Calculated properties

According to r2SCAN+rVV10, GeH$_4$ adsorbate on bixbyite In$_2$O$_3$(111) bearing 3.4 bridging F per nm² from fluorination (not dissociated, surface concentration 0.56E14 cm-2) (remark: not checked against measurements; at best metastable, as a reacted form is lower in r2SCAN+rVV10) has an adsorbate binding energy E$_b$ (more negative = stronger binding) of -0.51 eV.

According to G0W0@ωB97X-D3(BJ)//ωB97X-D3(BJ), gaseous MgH(OH) (name: hydrido(hydroxo)magnesium) (remark: not checked against measurements) has a negative of the energy of occupied level 2 relative to vacuum, counted from the highest, degenerate levels grouped of 11.0 eV, a negative of the energy of occupied level 3 relative to vacuum, counted from the highest, degenerate levels grouped of 16.2 eV and a negative of the energy of occupied level 4 relative to vacuum, counted from the highest, degenerate levels grouped of 29.3 eV.

According to PBEsol on r2SCAN+rVV10 geometries, (001)-oriented o-ZrO$_2$ (Pca2_1) between two shorted LaNiO$_3$(001) electrodes terminated by NiO$_2$ planes (film 8 cation planes thick, LaNiO$_3$ (cubic perovskite) strained to fit the film, abrupt monodomain interfaces, cubic-fluorite reference for polarization) (remark: the same calculation in r2SCAN+rVV10 missed its lab check; the electrode is strained by up to 5.7%; an electrode reconstructed; sensitive to spin; carriers spilled into the film in r2SCAN+rVV10, so barriers and fields reflect a pinned band edge, not the interface; includes any change in the interface's bonding) has a ferroelectric modulation of the electron barrier height (polarisation away from minus towards the electrode) of -0.01 eV.

At the r2SCAN+rVV10 level, the band of the Zn-C stretch of CH2 bonded to C and Zn (one mode per cell) at the reacting site after the step ZnEt2 → ZnEt* + Et* on Ru(0001), with a quarter layer of O in hcp hollows (2×2) (1.0 nm² cell) (remark: such values missed their lab check in r2SCAN+rVV10; the product may have lower forms) shows a harmonic vibrational wavenumber ν̃ of 532 cm⁻¹ and a ν̃_harm with H replaced by ²H of 486 cm⁻¹.

According to DFT (PBEsol), the band of the Sn-O stretch of O bonded to Mo and two Sn (3 modes per cell) at the reacting site after the step MoO2Cl2 → MoO2Cl* + Cl* on rutile-phase SnO$_2$(110), clean (A$_{cell}$ = 1.3 nm²) (remark: not checked against measurements; the product may have lower forms; less sure, as it couples to atoms that were held; rough, from few k-points) has an in-plane infrared intensity I$_x$ + I$_y$ per cell of 1000 km/mol.

According to optB88-vdW//rev-vdW-DF2, the reaction Al(acac)I2* → Al(acac)I* + I* on Al-terminated Ni2Al3(10-11) (acac: acetylacetonate) (remark: this method puts whole depositions too far uphill) has a reaction energy with each species adsorbed separately of -0.73 eV.

At the TASK level, O-site N complexed with added H near the boundary between amorphous Al$_2$O$_3$ and the (001) face of bixbyite In$_2$O$_3$ (7.2 Å past interface 1 into the bixbyite In$_2$O$_3$) (remark: one site in one model; the passivant doesn't stay bonded at the defect; includes a wider rearrangement of the stack; an unsure charge correction; its depth differs with its charge; the same calculation in HSE06 missed its lab check) shows an E$_V$-referenced ε(+5/0) of bixbyite In$_2$O$_3$ of 0.44 eV.

At the DD-PBE0 on HSE06 geometries level, Li on Al's site next to Y on Al's site in wurtzite AlN (space group P63mc) (charge -1, spin 1/2, about Cs symmetry, nucleus: Al with 4 N at 1.84 to 1.91 Å, 1.84 Å from the atom with the most spin, mean of 2 alike) shows an aluminum-27 nuclear quadrupole coupling eQV_zz/h of 4.84 MHz and a site spin magnetisation (Voronoi-cell integration) of -0.001 electrons.

According to r2SCAN+rVV10, the reaction O-Zr(C5H5)(NMe2)2* + H2O → O-Zr(C5H5)(NMe2)(OH)* + HNMe2 (co-reactant's ligand exchange; following O-H* + ZrCp(NMe2)3 → O-Zr(C5H5)(NMe2)2* + HNMe2; the grafted Zr is bonded to two O of the surface) on hydroxylated HfO$_2$ (monoclinic) (-111), 2.3 terminal + 2.3 bridging OH/nm^2 (lateral cell area of 1.31 nm²) has a Bader charge on the reacting Hf atom in the transition state of 2.72 e, a Bader charge on the reacting Zr atom in the transition state of 2.44 e, a Bader charge on the reacting N atom in the transition state of -1.25 e, a Bader charge on the reacting O atom in the transition state of -1.27 e and a Bader charge on the reacting H atom in the transition state of 0.57 e.

According to r2SCAN+rVV10, TDMAH adsorbed on clean Nb(110) (not dissociated, surface concentration 0.81E14 cm-2) has an adsorbate net charge from Bader analysis of -0.64 e and a work function shift upon adsorption of -1.58 eV.

At the HSE06-D3(BJ)//r2SCAN+rVV10 level, the etch step *Ga + *NH2 + HF(g) → *Ga-F + NH3(g) (HF turning NH2 into NH3; once the site has reacted with 1 HF) on (10-10) face of GaN with one F adsorbed on each topmost Ga site and one H on each topmost N site (0.99 nm² slab model) (remark: the saddle covers only a later part of the step) shows a calculated E$_g$ of the thin slab at the TS, surface states included of 3.78 eV.

At the r2SCAN with half a core hole level, an O atom (neighbours Ga at 1.84 Å (which has 4 O), Ga at 1.85 Å (4 O), Zn at 1.98 Å (4 O)) in a-In–Ga–Zn–O with cation ratio In:Ga:Zn = 2:1:2 (undefected host, quenched structure no. 7, broadening width 1 eV, energies corrected to reproduce the experimental peak in ZnO) (remark: not checked against measurements; a learned potential made the glass) shows a X-ray absorption cross-section σ at O K-edge peak 1 of 2 of 1.35 Mb and a X-ray absorption cross-section σ at the 2nd of 2 O K-edge peaks of 1.34 Mb.

At the r2SCAN+rVV10 level, interstitial H near the interface of amorphous Al2O3 on monolayer WSe2 (3.3 Å into the amorphous Al2O3 from interface 2, bonded to 1 O at charge +1, bonded to 2 Al at charge -1) (remark: one site in one model; includes a wider rearrangement of the stack; the same calculation in HSE06 missed its lab check) shows a (+1/-1) charge transition level above the VBM of monolayer WSe$_2$ of 0.98 eV.

According to DFT (r2SCAN), a zinc-on-cadmium substitution (ZnCd) in cubic CdTe (ground-state structure at each charge state q) (remark: not checked against measurements) has an isotropic elastic dipole in charge state 0 (positive for lattice expansion) of -3.7 eV.

At the PBEsol ΔSCF on r2SCAN+rVV10 geometries level, an F atom (bonded to Ti, and to Ti of the surface; one of 2 alike) of intact adsorbed TiF4 on pristine (001) facet of C54-type TiSi$_2$ (surface coverage 0.64 nm⁻²) (remark: not checked against measurements; the thin slab distorts; the surface is metastable, as it has a lower form) shows a BE(F 1s) + Φ(adsorbate-free surface) − BE(F 1s, F bonded to Ti in TiF$_4$ gas) of -4.15 eV.

According to r2SCAN+rVV10, the band of the Si-O stretch of OH bonded to Si (mixed with the motion of the slab's own bonds; the lower in wavenumber of 2 such; one mode per cell) at the reacting site after the step O-Ru(C5H5)* + H2O → O-Ru(OH)* + CpH (earlier: RuCp2 binds at O-H and loses Cp as CpH) on α-cristobalite SiO2(101) with 4.9 single silanols per nm² (1.6 nm² cell) (remark: not checked against measurements; the product may have lower forms) has an out-of-plane IR intensity per cell of 1.4 km/mol.

At the HSE06//r2SCAN+rVV10 level, an initially bare amorphous InGaZnO$_4$ slab with 6.0 O/nm² removed and 2 Cl added in place of each (A = 1.16 nm² per surface cell) (remark: a rebuilt layer, which a real surface needn't reach; one patch of a glass that a learned potential made) shows a shift of the vacuum level from the unmodified surface, relative to the potential deep in the slab of 1.47 eV.

According to RPBE, ruthenium at the Σ7 (321)[-111] symmetric tilt grain boundary in fcc rhodium (Γ = 1/0.81 atoms/nm²) (remark: only its sign in r2SCAN was checked against measurements) has a ΔW$_{sep}$ per solute atom (Rice-Wang), as-cleaved solute site, negative for embrittlement of 0.55 eV.

At the optB86b-vdW on r2SCAN geometries level, vacancy-mediated migration of calcium in NbB$_2$ (space group P6/mmm) (on the Nb sublattice, in a pair with one Nb vacancy) (remark: the same calculation in r2SCAN missed its lab check) shows a Q at fixed vacancy concentration of 6.13 eV.

At the DFT (r2SCAN) level, a tungsten-on-silicon substitution (WSi) in NbSi$_2$ (space group P6$_2$22) shows a W Bader charge of -0.04 e, a local magnetic moment on W of 0 Bohr magnetons, a trace of the relaxation volume tensor of 6.0 Å^3, a d$_{min}$(W-Si) of 2.63 Å and a d$_{min}$(W-Nb) of 2.66 Å.

At the r2SCAN molecular dynamics level, the recoil ejection of Ga from the surface of uncovered GaP(110) substrate (PKA: Ga with 3 Ga–P bonds to the surface, depth from topmost atom: 0.60 Å, E$_{PKA}$ = 7.103 eV, direction: outward normal, cell: 1.25 nm², temperature: 0 K, one trajectory) shows a ΔE$_{pot}$ at 109.97 fs of 4.89 eV, a ΔE$_{pot}$ at 134.38 fs of 5.31 eV and a ΔE$_{pot}$ at 159.42 fs of 5.61 eV.

At the hybrid DFT (HSE06) level, H_i in the interfacial region of SiO$_2$ on Ge(001) (0.4 Å from interface 2 in a-SiO$_2$, bonded to 1 O for q = +1 and to 1 O for q = -1) (remark: one site in one model; its rebonding leaves an atom further out short of a bond; the H stays a proton, with its electrons on the stack's own atoms; its depth differs with its charge) shows a net spin magnetic moment in charge state -1 of 0.00 Bohr magnetons, a shortest bond distance from the H atom, to a neighbouring O, charge state -1 of 0.966 Å and a Q(H) from IAO analysis, charge state -1 of 0.40 e.

At the ωB97X-D3(BJ) level, the gas-phase reaction HfCp2Cl2 + SiH(OSiH3)3 → HfHCp2Cl + SiCl(OSiH3)3 (second reactant: a molecular model of a hydride; surface modeled: silica) shows an entropy of reaction at 298 K and 1 bar of 20.2 J/(mol K).

According to ωB97M-V//ωB97X-D3(BJ), the gas-phase protolysis Rh(EtCp)(chd) + HI → Rh(chd)I + EtCpH (EtCpH: 1-ethylcyclopentadiene, chd: 1,3-cyclohexadiene) (remark: this method missed its lab check on activation energies; the saddle lies below the separated products) has an enthalpy of activation at 298 K (singlet pathway, from separated reactants) of 55.7 kJ/mol.

At the binary-encounter-Bethe (BEB) theory on G0W0 levels//ωB97X-D3(BJ) level, gaseous PH2(NiPr2) (name: (diisopropylamino)phosphine) (remark: not checked against measurements) shows a total cross section for ionization by electron impact at 10 eV of 0.370 Å², a total cross section for ionization by electron impact at 12 eV of 1.14 Å², a total cross section for ionization by electron impact at 15 eV of 3.59 Å², a total cross section for ionization by electron impact at 20 eV of 9.20 Å², a total cross section for ionization by electron impact at 30 eV of 17.3 Å² and a total cross section for ionization by electron impact at 50 eV of 23.5 Å².

At the ωB97X-D3(BJ) level, the gas-phase conversion of Mo(CH$_2$CHCH$_2$)$_4$ to Mo(CH$_2$CHCH$_2$)$_3$(NH$_2$NH) via protonolysis by N$_2$H$_4$ with release of CH$_3$CHCH$_2$ shows a Δ‡S at 298 K and 1 bar (singlet PES, referenced to separated reactants) of -161.1 J/(mol K) and a zero-point energy of the singlet transition state relative to the separated reactants of -8.7 kJ/mol.

At the ωB97M-V//r2SCAN+rVV10 level, the ligand transfer F* + SiCl4 → Cl* + SiFCl3, which hands Cl to a top Ga atom (originally bonded to 5 F) on amorphous GaF3 (1.39 nm² cell) (remark: not checked against measurements; one site of one small amorphous model) shows an energy of adsorption before the reaction step (negative if bound) of -0.52 eV, a ΔE (separated reactants → separated products) of -0.92 eV, an energy change from the separated reactants to the products as adsorbed, desorption not included of -1.36 eV and a reaction energy of the product desorption step of 0.43 eV.

According to RPBE on rescaled PBEsol geometries, the [1-10] step on the (110) surface of Cu (space group Fm-3m) (not reconstructed, height of one monolayer) (remark: the same calculation in r2SCAN+rVV10 missed its lab check; not converged with the slab's thickness or the k-mesh) has an isolated-step energy per unit length (extrapolated from terrace widths of 5.4 to 16.1 Å) of -1.1 meV/Å.

At the rev-vdW-DF2 level, the reaction SiH3Cl* → SiH2Cl* + H* on Ru/Si-terminated CsCl-type RuSi(110) precovered with 6.2 CO per nm² (0.97 nm² cell) (remark: not checked against measurements; it may split as it lands) shows a reaction energy with each species adsorbed separately of -0.30 eV.

According to HSE06 ΔSCF, an Al atom (bonded to 4 O at 1.75 to 1.91 Å and 1 F at 1.87 Å; bonded to the added F; 2.2 Å into the amorphous Al2O3 from the interface) at an O vacancy with added F (charge +1; 1.8 Å into the amorphous Al2O3 from the interface) in a stack of amorphous Al$_2$O$_3$/amorphous In$_3$GaZn$_2$O$_8$ heterostructure (remark: atoms' shifts narrowly missed their lab check; one small model of the interface; includes a wider rearrangement of the stack; the frozen core made Al's shifts 12% off in test molecules) has a ΔBE(Al 2p) vs. the interior mean of defect-free amorphous Al$_2$O$_3$ of 0.46 eV.

At the DFT (r2SCAN) level, diffusion of interstitial cobalt in TaN (space group P-62m) shows a Bader charge on Co in the most stable configuration of -0.49 e, a magnetic moment of Co in the lowest-energy state of 0 Bohr magnetons, a relaxation volume in the lowest-energy state of 12.7 Å^3, a shortest Co–N interatomic distance in the most stable configuration of 1.91 Å and a shortest Co–Ta interatomic distance in the most stable configuration of 2.12 Å.

According to r2SCAN+rVV10//rev-vdW-DF2, NH$_3$(ads) → NH$_2$(ads) + H(ads) on Mo(321) at a (CH$_3$)$_3$CN precoverage of 3.0 nm⁻² (lateral cell area: 1.67 nm²) (remark: the same calculation in rev-vdW-DF2 missed its lab check on clean surfaces' barriers; the layer has a lower arrangement that the search missed; counts from the reactant's rearranged layer; the top may be too high, as its layer is in a higher form than the reactant's; the search may have missed a lower arrangement of the layer; the clean surface's cell may differ in width) has a change in apparent activation energy relative to the clean surface, both measured from the gas phase of 0.27 eV.